[r2SCAN on HSE06 geometries] cubic diamond (C), S-vacancy complex, charge -1, spin 1/2, about D3d symmetry, nucleus: C with 4 C at 1.52 to 1.55 Å, 2.67 Å from the atom with the most spin, mean of 12 alike (remark: in a test radical the isotropic part was over 25% off the all-electron value): A_iso(¹³C) = -4.40 MHz, dipolar part of the ¹³C hyperfine interaction, (A∥ − A_iso)/2 = 0.37 MHz
[r2SCAN on HSE06 geometries] 4H-SiC in P63mc, F interstitial complexed with substitutional vanadium on the Si site, 4H polytype, charge +1, spin 1/2, on the quasi-cubic site of Si, about C1 symmetry, nucleus: C with 3 Si at 1.82 to 1.87 Å and 1 V at 1.99 Å, 1.99 Å from the atom with the most spin (remark: in a test radical the isotropic part was over 25% off the all-electron value): A_iso(¹³C) = -7.02 MHz, dipolar part of the ¹³C hyperfine interaction, (A∥ − A_iso)/2 = 2.87 MHz